[r2SCAN+U] CoCu₂O₅Si in C2/m, #12: C46 = -21.6 GPa
[hybrid DFT (HSE06)] CsKMgH4 in Cmcm: computed min. direct gap = 4.19 eV, computed fundamental gap including spin–orbit effects = 3.96 eV
[DFT (r2SCAN)] zirconium vanadium germanide (ZrVGe) in I4/mmm, #139: 4d orbital population per Zr atom (occupied states) = 3.1, centroid of the occupied Zr 4d PDOS (EF = 0) = -1.87 eV, 3d orbital population per V atom (occupied states) = 3.9, centroid of the occupied V 3d PDOS (EF = 0) = -1.50 eV, 4s orbital population per Ge atom (occupied states) = 1.3, centroid of the occupied Ge 4s PDOS (EF = 0) = -9.07 eV
[DFT (r2SCAN)] Ac-Sc-Zn-Al compound AcScZn₂Al₂ in P3̄m1, #164: bare conduction-electron plasma energy Ep = 3.90 eV, minimum unscreened plasma energy over polarizations = 2.26 eV, first (lowest) plasmon energy = 12.51 eV, solar energy absorption of an opaque layer = 45 %, VLT (10 nm film) = 24 %, bandwidth of hyperbolic dispersion = 0.00 eV
[DFT (r2SCAN)] Ti2TaNb in P4/mmm: ⟨q_Bader⟩(Ti) = 0.82 e, ⟨q_Bader⟩(Ta) = -0.95 e, ⟨q_Bader⟩(Nb) = -0.68 e
[hybrid DFT (HSE06)] sodium mercury indium sulfide (NaHg₂InS₄) in I4̄2m, #121: computed min. direct gap = 1.57 eV, computed fundamental gap including spin–orbit effects = 1.57 eV, computed Eg^dir (with SOC) = 1.57 eV
[DFT (r2SCAN)] Sr2Pd5Au12 in R-3m: plasma frequency = 4.21 eV, rms band velocity at the Fermi level = 6.41 ×10⁵ m/s, interconnect figure of merit ρλ = 18.9 ×10⁻¹⁶ Ω m², ħω_p,min = 3.80 eV, largest intraband plasma frequency = 4.93 eV, product of resistivity and electron mean free path along the most favourable axis = 14.2 ×10⁻¹⁶ Ω m²
[r2SCAN+U] Ca2Ni3O8 in C2/m: electron effective mass along [010] = 1.0 m_0, electron effective mass in a direction tilted 2 degrees from the a axis = 2.3 m_0, electron effective mass at 2° from c* = 14 m_0
[r2SCAN+rVV10] Hg3Ta2(SO4)F10 in Fdd2: modulus of elasticity in shear = 10.3 GPa, elastic modulus (E) = 27.8 GPa, Poisson's ratio σ = 0.34, density = 6.67 g/cm^3, inverse volume compressibility = 26.6 GPa, A^U = 2.9
[r2SCAN+rVV10 shifted to the HSE06 gap] cesium rubidium cadmium chloride (CsRb₂CdCl₅) in I4/mcm, #140: ordinary refractive index at 589 nm = 1.67, refractive index nc at 589 nm = 1.68
[DFT (r2SCAN)] ZnGa8 in I4/mmm: interband ε2 at 0.5 eV = 170, interband ε2 at 0.75 eV = 109, interband ε2 at 1 eV = 77, interband ε2 at 1.25 eV = 66, interband ε2 at 1.5 eV = 47, interband ε2 at 2 eV = 16
[r2SCAN+rVV10] Cs-Al-Bi compound Cs₃Al₂Bi₃ in P2₁/m, #11: average volume per atom = 39.3 A^3/atom